According to RPBE on r2SCAN geometries, a Sb substitutional on Si (Sb_{Si}) in titanium disilicide (Cmcm) (lowest of the nonequivalent sites, elemental-reference or zero-vacancy-energy bounds for the rich limits, equilibrium with other compounds disregarded) (remark: not checked against measurements) has a defect formation energy of dissolved Sb, Ti-rich chemical potentials, bulk Sb reference of 0.94 eV and a defect formation energy of dissolved Sb, Si-rich chemical potentials, bulk Sb reference of 1.63 eV.
At the PBEsol on rescaled r2SCAN geometries level, F bound to the Mo vacancy in molybdenum disilicide (I4/mmm) (F neighboring 1 Si, incl. Mo vacancy formation, μ_F from F2(g), μ_Mo from pure Mo) (remark: not checked against measurements; vacancy energies converge slowly with the cell's size in this crystal) shows a solution energy E_sol excluding zero-point energy of 2.12 eV and a heat of solution with the ZPE correction calculated in r2SCAN of 2.15 eV.